Computed values

| Compound | Symmetry | Case | Method | Remark | Overall reaction energy per atom removed [eV] |
|---|---|---|---|---|---|
| LaF3(0001) | - | reaction La* + 3 F* + Ga(NMe2)3(g) → La vacancy + LaF2(NMe2)(g) + GaF(NMe2)2(g) at a top La atom (originally bonded to 9 F), 1.33 nm² cell | ωB97M-V//r²SCAN+rVV10 | r2SCAN+rVV10 missed its lab check on which materials etch | 7.34 |
| fluorinated monoclinic HfO2(-111), with 18.3 F per nm² | - | reaction Hf* + 4 F* + Sn(acac)2(g) → Hf vacancy + HfF3(acac)(g) + SnF(acac)(g) at a top Hf atom (originally bonded to already come out onto the surface, 6.3 Å from its site, and has 6 F), in a rebuilt form of the surface, 1.31 nm² cell | RPBE//r²SCAN+rVV10 | r2SCAN+rVV10 missed its lab check on which materials etch; the surface has many rebuilt forms, and lower ones may exist; the surface is metastable, as it has a lower form | 0.52 |
| (111) CaF2 | - | reaction Ca* + 2 F* + HCl(g) → Ca vacancy + CaFCl(g) + HF(g) at a top Ca atom (originally bonded to 7 F), 1.52 nm² cell | ωB97M-V//r²SCAN+rVV10 | r2SCAN+rVV10 missed its lab check on which materials etch | 6.36 |
| InF3(01-12) | - | reaction In* + 3 F* + HCl(g) → In vacancy + InF2Cl(g) + HF(g) at a top In atom (originally bonded to 6 F), 1.17 nm² cell | ωB97M-V//r²SCAN+rVV10 | r2SCAN+rVV10 missed its lab check on which materials etch | 4.22 |
| periodic bulk crystal of AlF3 | R-3c | etch reaction AlF3(s) + Hacac(g) → AlF2(acac)(g) + HF(g) | HSE06-D3(BJ)//r²SCAN+rVV10 | only r2SCAN+rVV10 has a lab check's verdict | 1.94 |
| GaF3(01-12) at its fivefold site | - | reaction Ga* + 3 F* + 2 Hhfac(g) → Ga vacancy + GaF(hfac)2(g) + 2 HF(g) at a top Ga atom (originally bonded to 5 F), 2.01 nm² cell | r²SCAN+rVV10 | this method missed its lab check on which materials etch | 3.68 |
| fluorinated (-111) facet of m-HfO2 carrying 18.3 F per square nanometre | - | reaction Hf* + 4 F* + 2 CO(g) → Hf vacancy + HfF4(CO)2(g) at a top Hf atom (originally bonded to already come out onto the surface, 6.3 Å from its site, and has 6 F), in a rebuilt form of the surface, 1.31 nm² cell | RPBE//r²SCAN+rVV10 | not checked against measurements; the surface has many rebuilt forms, and lower ones may exist; the surface is metastable, as it has a lower form | 0.89 |
| periodic bulk crystal of ZnO | P63mc | etch reaction ZnO(s) + 2 HCl(g) + PMe3(g) → ZnCl2(PMe3)(g) + H2O(g) | ωB97M-V//r²SCAN+rVV10 | only r2SCAN+rVV10 has a lab check's verdict | -1.00 |
| a-Al2O3 with an areal fluorine density of 7.2×10¹⁴ cm⁻² | - | reaction Al* + 3 F* + 2 HI(g) → Al vacancy + AlFI2(g) + 2 HF(g) at a top Al atom (originally bonded to 2 O and 2 F), 1.11 nm² cell | rev-vdW-DF2//r²SCAN+rVV10 | r2SCAN+rVV10 missed its lab check on which materials etch; one patch of a glass that a learned potential made; the surface is metastable, as it has a lower form | 3.45 |
| (100) HfF4 | - | reaction Hf* + 4 F* + 2 SiBr4(g) → Hf vacancy + HfF2Br2(g) + 2 SiFBr3(g) at a top Hf atom (originally bonded to 6 F), 1.52 nm² cell | r²SCAN+rVV10 | this method missed its lab check on which materials etch | 2.91 |
| (110) ZnF2 | - | reaction Zn* + 2 F* + 2 Ga(NMe2)3(g) → Zn vacancy + Zn(NMe2)2(g) + 2 GaF(NMe2)2(g) at a top Zn atom (originally bonded to 5 F), 1.65 nm² cell | HSE06-D3(BJ)//r²SCAN+rVV10 | r2SCAN+rVV10 missed its lab check on which materials etch | 3.41 |
| (010) YF3 | - | reaction Y* + 3 F* + C2H6(g) → Y vacancy + YF2(C2H5)(g) + HF(g) at a top Y atom (originally bonded to 8 F), 1.66 nm² cell | rev-vdW-DF2//r²SCAN+rVV10 | r2SCAN+rVV10 missed its lab check on which materials etch | 8.24 |